Calculated properties

- Al₂In₃Ti₃(10-10) slab (P-62m), t_film = 19.2 Å: AM05 (remark: doubtful: it includes the strain energy of another functional's geometry) γ_surf 1.53 J m⁻²
- Cs₂GeCl₄Br₂(1 0 0) slab (I4/mmm), t_film = 11.1 Å: PBEsol γ_surf 0.11 J m⁻²
- V2ZnN (P63/mmc), (10-10) surface, 12.4 Å film: HSE06 (remark: doubtful: it includes the strain energy of another functional's geometry) γ_surf 2.63 J m⁻²
- Sn₅As₄P(1 1 0) slab (I4/mmm), t_film = 11.3 Å: LDA (remark: doubtful: it includes the strain energy of another functional's geometry) γ_surf 0.51 J m⁻²
- Hf₂CN₄(10-11) slab (P-3m1), t_film = 11.3 Å: HISS+SOC (remark: doubtful: it includes the strain energy of another functional's geometry) γ_surf 1.05 J m⁻²
- HgAg₂I₄(1 0 1) slab (I-42m), t_film = 5.7 Å: LDA (remark: doubtful: it includes the strain energy of another functional's geometry) γ_surf 0.16 J m⁻²
- Al₂CuNi₂(11-20) slab (R3m), t_film = 6.7 Å: LDA (remark: doubtful: it includes the strain energy of another functional's geometry) γ_surf 1.93 J m⁻²
- BaCaPb (P4/nmm), (101) surface, 13.3 Å film: rev-vdW-DF2 γ_surf 0.81 J m⁻²
- ZrTiNi2Ge2 (R3m), (11-20) surface, 4.0 Å film: r²SCAN+rVV10 γ_surf 2.33 J m⁻²
- GaAgSc₂(1 1 0) slab (P4/mmm), t_film = 7.0 Å: SOGGA (remark: doubtful: it includes the strain energy of another functional's geometry) γ_surf 1.42 J m⁻²
- Al₂Pd₄Mg₃(0001) slab (P-3m1), t_film = 8.4 Å: PBEsol γ_surf 0.94 J m⁻²
- CuAg₅(0 1 0) slab (Cm), t_film = 8.5 Å: PBEsol γ_surf 1.22 J m⁻²
- In₅PAsSb₃(0 1 0) slab (Imm2), t_film = 6.7 Å: PBEsol γ_surf 0.51 J m⁻²
- AgAu₂(0 0 1) slab (I4/mmm), t_film = 6.1 Å: r²SCAN+SOC γ_surf 0.96 J m⁻²
- In₂AuPd₂(1 0 0) slab (P4/mbm), t_film = 7.4 Å: WC (remark: doubtful: it includes the strain energy of another functional's geometry) γ_surf 1.44 J m⁻²
- AlZnZr₂(0 1 0) slab (Amm2), t_film = 5.0 Å: r2SCAN γ_surf 1.79 J m⁻²
- CrMo₃(1 1 0) slab (P4/mmm), t_film = 6.5 Å: vdW-DF3-opt2 (remark: doubtful: it includes the strain energy of another functional's geometry) γ_surf 3.18 J m⁻²
- Cu₈P(1 0 0) slab (I4/mmm), t_film = 11.3 Å: PET-MAD-S 1.6 (machine-learned potential) γ_surf 1.61 J m⁻²
- Al₂InNP₂(1 0 0) slab (I-4m2), t_film = 5.6 Å: HSE06 γ_surf 0.91 J m⁻²
- Al₃In₂P₃As₂(0 1 0) slab (Imm2), t_film = 8.1 Å: MACE-MPA-0 (machine-learned potential) γ_surf 0.61 J m⁻²
- Sn₄Ni₂Pt(0001) slab (R-3m), t_film = 8.9 Å: PBEsol γ_surf 0.98 J m⁻²
- Mo₂WNb₃(0 1 0) slab (Cm), t_film = 9.6 Å: HSE06 (remark: doubtful: it includes the strain energy of another functional's geometry) γ_surf 3.43 J m⁻²
- Hg₂CdSe₃(0 1 0) slab (Cc), t_film = 6.5 Å: PBEsol γ_surf 0.29 J m⁻²
- Li2ZrO3 (Cmmm), (100) surface, 8.4 Å film: rigid-ion Morse (force field) γ_surf 1.48 J m⁻²